DFT results

Si8CGe7 in Pmm2, Bi substituting for Si (site 4 of 6), 1 in 16 by MS-PBEl (remark: doubtful: it includes the strain energy of another functional's geometry) -> energy of substitution 1.66 eV
YbNi4Au in F-43m, neutral Yb vacancy, 24-atom cell by mBEEF (remark: doubtful; 4f moments left out) -> cell spin magnetic moment 11.75 μB
ordered Mg$_{0.75}$Zn$_{0.25}$O(100) surface in P4/nmm, t$_{film}$ = 4.5 Å by HSE06 -> ionization potential 4.83 eV
AlSn$_{4}$, thin film exposing the (001) face, ca. 13 Å thick by SG4 -> work function φ 4.13 eV
HfZr$_{5}$Al$_{6}$ in Ima2, well-separated dopants by PBEsol -> average DOS within approximately ±0.4 eV of the Fermi level 0.795 states/eV per atom, E$_{int}$ of the pair (< 0 for attraction) 0.003 eV
In$_{4}$P$_{2}$AsSb(11-20) surface in P3m1, t$_{film}$ = 4.3 Å by r2SCAN+SOC (remark: doubtful: it includes the strain energy of another functional's geometry) -> specific surface energy 0.42 J/m²
HfZrSbAs in P6$_{3}$mc, Nb$_{\mathrm{Zr}}$, 1/8 substitution by r2SCAN+SOC (remark: doubtful: it includes the strain energy of another functional's geometry) -> energy of substitution 1.58 eV
TiAuZn$_{2}$(110) surface in F-43m, t$_{film}$ = 11.0 Å by r2SCAN -> mean nearest-neighbor separation 2.629 Å, slab thickness between the outermost nuclei 9.822 Å, minimum nearest-neighbour distance 2.613 Å
ordered Sn$_{0.25}$Ge$_{0.375}$Si$_{0.375}$ in Amm2, Ge$_{\mathrm{Sn}}^{0}$, calculated in a cell of 32 atoms by SOGGA11-X -> calculated maximum gap around the Fermi energy 1.862 eV, calculated electronic gap between occupied and empty levels 1.862 eV
Co$_{3}$Zn(10-10) surface in R-3m, t$_{film}$ = 6.5 Å by HSEsol -> total magnetic moment per atom 1.45 Bohr magnetons per atom
Zn$_{2}$HfO$_{4}$ in Pbam, Nb$_{\mathrm{Hf}}$, 1/4 substitution by r2SCAN (remark: doubtful: two programs disagree under PBEsol) -> energy of substitution 3.22 eV
La$_{6}$Co$_{2}$N in C2/m by HSE06 -> calculated band gap 0.00 eV
Nb$_{6}$MoSn in Pm-3, Nb$_{\mathrm{Mo}}^{0}$, calculated in a cell of 32 atoms by r2SCAN -> average DOS within approximately ±0.4 eV of the Fermi level 0.720 states/eV per atom
ScFe$_{4}$Ga in F-43m, Cu$_{\mathrm{Fe}}$, 1/16 substitution by HSE06 (remark: doubtful: it includes the strain energy of another functional's geometry) -> energy of substitution 0.14 eV
MgNbPd$_{6}$ in P4/mmm, Sc$_{\mathrm{Nb}}$, 1/4 substitution by SevenNet-0 (machine-learned potential) -> energy of substitution -1.58 eV
LaRu$_{2}$Ga$_{3}$ in P6/mmm by r2SCAN -> length of lattice vector a 5.527 Å, c lattice constant 4.055 Å
Y$_{2}$PtTe(11-20) surface in R3m, t$_{film}$ = 10.3 Å by HSE06 -> average DOS within approximately ±0.2 eV of the Fermi level 0.281 states/eV per atom
Rb$_{2}$CdSn in Cmcm by PBEsol -> enthalpy of formation -0.20 eV per atom
ordered In$_{0.625}$Ga$_{0.375}$As in Pm, Sn$_{\mathrm{As}}$ (site 4 of 8), 1/16 substitution by HSE06 (remark: doubtful) -> cell spin magnetic moment 0.000 μB, largest atomic spin magnetic moment 0.000 μB
ordered Mg$_{0.25}$Cd$_{0.75}$Te in Pmm2, Hg$_{\mathrm{Cd}}$ (site 1 of 2), 1/12 substitution by r2SCAN -> energy of substitution 0.77 eV
AuNiSb(110) surface in F-43m, t$_{film}$ = 10.6 Å by r2SCAN+rVV10 -> specific surface energy 1.19 J/m²
CaV$_{2}$O$_{5}$ in Cmcm by r2SCAN -> mean atomic volume 14.4 Å³/atom
HfTa$_{2}$N in P4/nmm by PBEsol -> average DOS within approximately ±0.2 eV of the Fermi level 0.641 states/eV per atom, shear modulus (VRH average) 81.70 GPa, modulus of elasticity (Hill average) 218.9 GPa, elastic stiffness coefficient c$_{11}$ 294.9 GPa, elastic stiffness coefficient c$_{12}$ 197.8 GPa, elastic stiffness coefficient c$_{13}$ 177.0 GPa
TiTaWAl in F-43m by r2SCAN+SOC -> average band velocity magnitude at E$_{F}$ 1.715 10⁵ m/s